First-principles data

| crystal | symmetry | system | theory | remark | result |
|---|---|---|---|---|---|
| 4H-silicon carbide | P6_3mc, hexagonal | defect pair of N on the C site and O on the C site (N_C–O_C), h and k C sites, moment 1 μB for q = 0 and 0 μB for q = -1, metastable structure for q = -1 | HISS | one charge is never the lowest (negative U) | generalised configuration coordinate offset ΔQ between the 0 and -1 charge states 2.42 amu^½ Å; maximum ionic displacement between the 0 and -1 charge states 0.28 Å |
| monoclinic HfO2 | P21/c | Sc on Hf's site next to interstitial Cu, net spin 1 μB at charge -1 and 0 μB at charge -2 | DD-r2SCAN | one charge is never the lowest (negative U) | generalised configuration coordinate offset ΔQ between the -1 and -2 charge states 2.52 amu^½ Å; maximum ionic displacement between the -1 and -2 charge states 0.14 Å |
| alpha-alumina | - | Ni at an interstitial site (Ni_i), total spin moment of 2 μB in the +2 charge state and 1 μB in the +1 charge state | DFT (r2SCAN) | - | generalised configuration coordinate offset ΔQ between the +2 and +1 charge states 1.48 amu^½ Å; maximum ionic displacement between the +2 and +1 charge states 0.17 Å |
| 2H-aluminum nitride | - | defect pair of Mg on the Al site and a vacant Al site (Mg_Al–Va_Al), total magnetic moment 1 μB for q = +1 and 2 μB for q = 0, metastable configuration at q = 0 | DFT (r2SCAN) | one charge is never the lowest (negative U); the same atoms are lower as another defect; the spin is unsure; may be a broken-symmetry spin state; one charge would lose its carrier to a band | generalised configuration coordinate offset ΔQ between the +1 and 0 charge states 0.94 amu^½ Å; maximum ionic displacement between the +1 and 0 charge states 0.08 Å |
| α-quartz SiO2 | P3221 | vacancy of O next to a vacancy of O, net spin 1 μB at charge +1 and 0 μB at charge 0, in a metastable form at charge 0 | DFT (r2SCAN) | one charge is never the lowest (negative U) | generalised configuration coordinate offset ΔQ between the +1 and 0 charge states 2.33 amu^½ Å; maximum ionic displacement between the +1 and 0 charge states 0.36 Å |
| rutile germanium dioxide | - | vacant O site (Va_O), total spin moment of 0 μB in the +2 charge state and 1 μB in the +1 charge state | DD-r2SCAN | one charge is never the lowest (negative U) | generalised configuration coordinate offset ΔQ between the +2 and +1 charge states 2.35 amu^½ Å; maximum ionic displacement between the +2 and +1 charge states 0.24 Å |
| tetragonal strontium titanate | I4/mcm, tetragonal | vacant Ti site (Va_Ti), total magnetic moment 0 μB for q = 0 and 1 μB for q = -1, metastable configuration at q = 0 | DFT (r2SCAN) | a lower electronic state was found; one charge is never the lowest (negative U); one charge would lose its carrier to a band; depends on the cell's size; may include a distortion of the host itself | generalised configuration coordinate offset ΔQ between the 0 and -1 charge states 3.14 amu^½ Å; maximum ionic displacement between the 0 and -1 charge states 0.44 Å |
| alpha-gallium nitride | - | defect pair of Mn on the Ga site and S on the N site (Mn_Ga–S_N), total magnetic moment 4 μB for q = +1 and 5 μB for q = 0, metastable configuration at q = +1 | HISS | - | generalised configuration coordinate offset ΔQ between the +1 and 0 charge states 1.55 amu^½ Å; maximum ionic displacement between the +1 and 0 charge states 0.17 Å |
| C | Fd-3m | S on C's site next to interstitial H, net spin 0 μB at charge +1 and 1 μB at charge 0 | HISS | - | generalised configuration coordinate offset ΔQ between the +1 and 0 charge states 1.03 amu^½ Å; maximum ionic displacement between the +1 and 0 charge states 0.13 Å |
| rhombohedral lanthanum aluminate | R-3c, rhombohedral | Cu on the Al site (Cu_Al), total spin moment of 1 μB in the +1 charge state and 2 μB in the 0 charge state | HISS | - | generalised configuration coordinate offset ΔQ between the +1 and 0 charge states 1.72 amu^½ Å; maximum ionic displacement between the +1 and 0 charge states 0.10 Å |
| zinc-blende SiGe | - | defect pair of H at an interstitial site and O at an interstitial site (H_i–O_i), ordered alloy, total magnetic moment 0 μB for q = +1 and 1 μB for q = 0, metastable configuration for q = 0 | hybrid DFT (HSE06) | one charge is never the lowest (negative U); one charge would lose its carrier to a band; depends on the cell's size | generalised configuration coordinate offset ΔQ between the +1 and 0 charge states 0.81 amu^½ Å; maximum ionic displacement between the +1 and 0 charge states 0.06 Å |
| HZO (HfZrO4) | Pc, monoclinic | defect pair of Y on the Zr site and H at an interstitial site (Y_Zr–H_i), total magnetic moment 1 μB for q = -1 and 0 μB for q = -2, metastable configuration at q = -2 | hybrid DFT (HSE06) | one charge is never the lowest (negative U) | generalised configuration coordinate offset ΔQ between the -1 and -2 charge states 6.24 amu^½ Å; maximum ionic displacement between the -1 and -2 charge states 0.70 Å |
| V_As defect in the vicinity of the interface between HfO2 and the Ga-terminated (001) surface of GaAs | - | distance into GaAs from interface 1 of 7.6 Å, interface 1 being the upper (001) face of GaAs with cation termination, against HfO2, neighbours 4 Ga | hybrid DFT (HSE06) | one site in one model; one charge is only metastable; this method missed its lab check; includes rebonding | mass-weighted structural difference between the equilibrium geometries in charge states +3 and +1 14.2 amu^½ Å |
| hexagonal lanthanum oxide | P-3m1, trigonal | Fe on the La site (Fe_La), total spin moment of 6 μB in the +1 charge state and 5 μB in the 0 charge state | DFT (r2SCAN) | the spin is unsure | generalised configuration coordinate offset ΔQ between the +1 and 0 charge states 3.01 amu^½ Å; maximum ionic displacement between the +1 and 0 charge states 0.16 Å |
| O interstitial near the m-HfO2(001)/a-SiO2 interface | - | 0.3 Å into the monoclinic HfO2 from interface 2, bonded to 2 O at charge +2, bonded to 2 Hf + 1 Si at charge -2 | hybrid DFT (HSE06) | one site in one model; this method missed its lab check; includes rebonding | mass-weighted structural difference between the equilibrium geometries in charge states 0 and -2 9.5 amu^½ Å |
| calcium fluoride (CaF2) | Fm-3m, cubic | Na on the Ca site (Na_Ca), total spin moment of 1 μB in the 0 charge state and 0 μB in the -1 charge state | hybrid DFT (HSE06) | - | generalised configuration coordinate offset ΔQ between the 0 and -1 charge states 4.24 amu^½ Å; maximum ionic displacement between the 0 and -1 charge states 0.45 Å |
| rutile tin dioxide | - | O self-interstitial (O_i), total spin moment of 1 μB in the +1 charge state and 0 μB in the 0 charge state | HISS | - | generalised configuration coordinate offset ΔQ between the +1 and 0 charge states 4.21 amu^½ Å; maximum ionic displacement between the +1 and 0 charge states 0.29 Å |
| beta-silicon nitride | - | defect pair of C on the Si site and Ge on the Si site (C_Si–Ge_Si), total magnetic moment 0 μB for q = -2 and 1 μB for q = -3, metastable configuration at q = -2 | HISS | one charge is never the lowest (negative U) | generalised configuration coordinate offset ΔQ between the -2 and -3 charge states 5.56 amu^½ Å; maximum ionic displacement between the -2 and -3 charge states 0.90 Å |
| interstitial H near SiO2-covered polar faces of GaN | - | 1.5 Å into the amorphous SiO2 from interface 1, the Ga face, (0001), of GaN against SiO2, bonded to 1 O at charge +1, bonded to 1 Ga at charge -1 | hybrid DFT (HSE06) | one site in one model; this method missed its lab check; includes rebonding | mass-weighted structural difference between the equilibrium geometries in charge states +1 and -1 5.8 amu^½ Å |
| interstitial Ga near the interface of amorphous SiO2 on amorphous InGaZnO4 (model 2) | - | interface 2, 0.9 Å into a-InGaZnO4, charge +3: bonded to 5 O, charge +1: bonded to 3 O + 1 Si | hybrid DFT (HSE06) | one site in one model; one charge is only metastable; the glass itself may hold the carrier; includes a wider rearrangement of the stack; not converged with the cell's size; an unsure charge correction; this method missed its lab check; includes rebonding | mass-weighted structural difference between the equilibrium geometries in charge states +3 and +1 26.6 amu^½ Å |
| interstitial O near the a-HfO2/a-InGa3Zn2O8 interface | - | charge-dependent bonding (+2: 1 Hf + 2 O, -2: 4 Hf), 3.1 Å within a-HfO2 from interface 1 | hybrid DFT (HSE06) | one site in one model; the defect moves or rebonds away from this site; its depth differs with its charge; this method missed its lab check; includes rebonding | mass-weighted structural difference between the equilibrium geometries in charge states +2 and +1 17.5 amu^½ Å |
| diamond cubic silicon | - | defect pair of substitutional Zn and Cu at an interstitial site (Zn_Si–Cu_i), total spin moment of 1 μB in the 0 charge state and 0 μB in the -1 charge state | DFT (r2SCAN) | - | generalised configuration coordinate offset ΔQ between the 0 and -1 charge states 0.97 amu^½ Å; maximum ionic displacement between the 0 and -1 charge states 0.06 Å |
| wurtzite zinc oxide | P6_3mc, hexagonal | defect pair of Ag on the Zn site and a vacant Zn site (Ag_Zn–Va_Zn), total spin moment of 0 μB in the -1 charge state and 1 μB in the -2 charge state | DFT (r2SCAN) | - | generalised configuration coordinate offset ΔQ between the -1 and -2 charge states 2.21 amu^½ Å; maximum ionic displacement between the -1 and -2 charge states 0.18 Å |
| sphalerite (zinc sulfide) | - | antisite S on the Zn sublattice (S_Zn), total spin moment of 1 μB in the +1 charge state and 0 μB in the 0 charge state | DFT (r2SCAN) | - | generalised configuration coordinate offset ΔQ between the +1 and 0 charge states 5.30 amu^½ Å; maximum ionic displacement between the +1 and 0 charge states 0.65 Å |
| carbon on the silicon site near the SiO2/Si3N4 interface | - | distance to interface 2 = 1.8 Å, in a-SiO2, nearest neighbors 1 × N, 3 × O | hybrid DFT (HSE06) | one site in one model; a metastable level; includes a wider rearrangement of the stack; its depth differs with its charge; this method missed its lab check; includes rebonding | mass-weighted structural difference between the equilibrium geometries in charge states -1 and -2 18.0 amu^½ Å |
| cubic gallium arsenide | - | defect pair of Be on the Ga site and a vacant Ga site (Be_Ga–Va_Ga), total spin moment of 2 μB in the -2 charge state and 1 μB in the -3 charge state | hybrid DFT (HSE06) | the pair isn't bound at some charges | generalised configuration coordinate offset ΔQ between the -2 and -3 charge states 3.12 amu^½ Å; maximum ionic displacement between the -2 and -3 charge states 0.21 Å |
| V_Mo near the h-BN/1L-MoS2 interface | - | z = 3.1 Å into the ML MoS2 from interface 2, site with 6 S nearest neighbours | HSE06+D3(BJ) | one site in one model; includes a wider rearrangement of the stack; the carrier is trapped on other atoms nearby; not converged with the cell's size; a broken-symmetry spin state; this method missed its lab check | mass-weighted structural difference between the equilibrium geometries in charge states -1 and -2 1.8 amu^½ Å |
| near-interfacial O_i defect in the Al2O3-on-4H-SiC(0001) structure | - | 0.4 Å into the amorphous Al2O3 from interface 2, the C face, (000-1), of 4H-SiC against Al2O3, bonded to 3 Si at charge +2, bonded to 2 Al + 1 C at charge -2 | hybrid DFT (HSE06) | one site in one model; a metastable level; includes a wider rearrangement of the stack; the defect moves or rebonds away from this site; its depth differs with its charge; this method missed its lab check; includes rebonding | mass-weighted structural difference between the equilibrium geometries in charge states +1 and 0 19.2 amu^½ Å |
| interstitial O near the a-HfO2/a-In2O3 interface | - | charge-dependent bonding (+2: 1 Hf + 2 O, -2: 3 Hf), 0.3 Å within a-HfO2 from interface 2 | hybrid DFT (HSE06) | one site in one model; includes a wider rearrangement of the stack; its depth differs with its charge; this method missed its lab check; includes rebonding | mass-weighted structural difference between the equilibrium geometries in charge states 0 and -2 25.8 amu^½ Å |
| IGZO (InGaZnO4) | P2/m, monoclinic | defect pair of Si on the Ga site and F at an interstitial site (Si_Ga–F_i), cation-ordered structure, total magnetic moment 2 μB for q = +2 and 1 μB for q = +1 | DD-r2SCAN | the same atoms are lower as another defect; the pair isn't bound at some charges | generalised configuration coordinate offset ΔQ between the +2 and +1 charge states 3.44 amu^½ Å; maximum ionic displacement between the +2 and +1 charge states 0.26 Å |
| h-boron nitride | P6_3/mmc, hexagonal | Al on the B site (Al_B), total spin moment of 1 μB in the -1 charge state and 0 μB in the -2 charge state | hybrid DFT (HSE06) | one charge is never the lowest (negative U) | generalised configuration coordinate offset ΔQ between the -1 and -2 charge states 2.06 amu^½ Å; maximum ionic displacement between the -1 and -2 charge states 0.20 Å |
| zinc-blende indium phosphide | F-43m, cubic | Ta on the In site (Ta_In), total spin moment of 1 μB in the +1 charge state and 2 μB in the 0 charge state | hybrid DFT (HSE06) | - | generalised configuration coordinate offset ΔQ between the +1 and 0 charge states 1.39 amu^½ Å; maximum ionic displacement between the +1 and 0 charge states 0.04 Å |